DFT results

When monoclinic CuAu3Zn6 (P2_1/m, no. 11) is calculated with r2SCAN meta-GGA, the free-carrier plasma frequency is 7.25 eV, the rms Fermi velocity ⟨v_F²⟩^(1/2) is 11.0 ×10⁵ m/s, the resistivity–mean free path product (ρλ) is 10.8 ×10⁻¹⁶ Ω m², the min. plasma freq. is 6.63 eV, the maximum plasma frequency is 7.98 eV and the ρλ product along the best axis is 9.16 ×10⁻¹⁶ Ω m².
When monoclinic VSbS2 (C2/c, no. 15) is calculated with r2SCAN meta-GGA, the free-carrier plasma frequency is 3.96 eV, the rms Fermi velocity ⟨v_F²⟩^(1/2) is 6.12 ×10⁵ m/s, the resistivity–mean free path product (ρλ) is 23.1 ×10⁻¹⁶ Ω m², the min. plasma freq. is 1.29 eV, the maximum plasma frequency is 4.83 eV and the ρλ product along the best axis is 14.9 ×10⁻¹⁶ Ω m².
We ran r2SCAN meta-GGA on tetragonal V2Ni9Sn (P4/mmm, no. 123) and found that its free-carrier plasma frequency is 2.25 eV, its rms Fermi velocity ⟨v_F²⟩^(1/2) is 1.79 ×10⁵ m/s, its resistivity–mean free path product (ρλ) is 20.8 ×10⁻¹⁶ Ω m², its min. plasma freq. is 1.56 eV, its maximum plasma frequency is 2.52 eV and its ρλ product along the best axis is 16.3 ×10⁻¹⁶ Ω m².
We ran r2SCAN meta-GGA on BaSrGe3 (Cmcm) and found that its free-carrier plasma frequency is 3.26 eV, its rms Fermi velocity ⟨v_F²⟩^(1/2) is 4.45 ×10⁵ m/s, its resistivity–mean free path product (ρλ) is 23.4 ×10⁻¹⁶ Ω m², its min. plasma freq. is 2.09 eV, its maximum plasma frequency is 4.55 eV and its ρλ product along the best axis is 12.8 ×10⁻¹⁶ Ω m².
When tetragonal Sr2AuIn7 (P-4m2, no. 115) is calculated with r2SCAN meta-GGA, the free-carrier plasma frequency is 4.38 eV, the rms Fermi velocity ⟨v_F²⟩^(1/2) is 8.64 ×10⁵ m/s, the resistivity–mean free path product (ρλ) is 23.3 ×10⁻¹⁶ Ω m², the min. plasma freq. is 2.26 eV, the maximum plasma frequency is 5.12 eV and the ρλ product along the best axis is 17.5 ×10⁻¹⁶ Ω m².
We ran r2SCAN meta-GGA on hexagonal Zr6InSb2 (P-62m, no. 189) and found that its free-carrier plasma frequency is 2.18 eV, its rms Fermi velocity ⟨v_F²⟩^(1/2) is 3.73 ×10⁵ m/s, its resistivity–mean free path product (ρλ) is 39.5 ×10⁻¹⁶ Ω m², its min. plasma freq. is 1.52 eV, its maximum plasma frequency is 3.11 eV and its ρλ product along the best axis is 20.0 ×10⁻¹⁶ Ω m².
We ran r2SCAN meta-GGA on hexagonal SrLaPd2P2 (P6_3/mmc, no. 194) and found that its free-carrier plasma frequency is 3.73 eV, its rms Fermi velocity ⟨v_F²⟩^(1/2) is 7.26 ×10⁵ m/s, its resistivity–mean free path product (ρλ) is 26.3 ×10⁻¹⁶ Ω m², its min. plasma freq. is 0.53 eV, its maximum plasma frequency is 4.55 eV and its ρλ product along the best axis is 17.7 ×10⁻¹⁶ Ω m².
When VCrRuSi (F-43m) is calculated with r2SCAN meta-GGA, the free-carrier plasma frequency is 3.42 eV, the rms Fermi velocity ⟨v_F²⟩^(1/2) is 3.65 ×10⁵ m/s, the resistivity–mean free path product (ρλ) is 16.4 ×10⁻¹⁶ Ω m² and the degree of spin polarization of the current is -100 %.
We ran r2SCAN meta-GGA on Ca3ScIn12 (P4/mmm) and found that its free-carrier plasma frequency is 5.92 eV, its rms Fermi velocity ⟨v_F²⟩^(1/2) is 8.88 ×10⁵ m/s, its resistivity–mean free path product (ρλ) is 13.2 ×10⁻¹⁶ Ω m², its min. plasma freq. is 5.71 eV, its maximum plasma frequency is 6.02 eV and its ρλ product along the best axis is 12.6 ×10⁻¹⁶ Ω m².
We ran r2SCAN meta-GGA on orthorhombic HfTi2C3 (Immm, no. 71) and found that its free-carrier plasma frequency is 3.64 eV, its rms Fermi velocity ⟨v_F²⟩^(1/2) is 6.52 ×10⁵ m/s, its resistivity–mean free path product (ρλ) is 25.4 ×10⁻¹⁶ Ω m², its min. plasma freq. is 3.62 eV, its maximum plasma frequency is 3.66 eV and its ρλ product along the best axis is 24.9 ×10⁻¹⁶ Ω m².
When rhombohedral La8Ir3PtTe4 (R-3m, no. 166) is calculated with r2SCAN+rVV10, the free-carrier plasma frequency is 3.37 eV, the rms Fermi velocity ⟨v_F²⟩^(1/2) is 4.04 ×10⁵ m/s, the resistivity–mean free path product (ρλ) is 18.9 ×10⁻¹⁶ Ω m², the min. plasma freq. is 3.29 eV, the maximum plasma frequency is 3.52 eV and the ρλ product along the best axis is 16.1 ×10⁻¹⁶ Ω m².
We ran r2SCAN meta-GGA on orthorhombic Ba4AgAuO (Cmcm, no. 63) and found that its free-carrier plasma frequency is 2.21 eV, its rms Fermi velocity ⟨v_F²⟩^(1/2) is 3.20 ×10⁵ m/s, its resistivity–mean free path product (ρλ) is 35.4 ×10⁻¹⁶ Ω m², its min. plasma freq. is 1.54 eV, its maximum plasma frequency is 2.49 eV and its ρλ product along the best axis is 28.7 ×10⁻¹⁶ Ω m².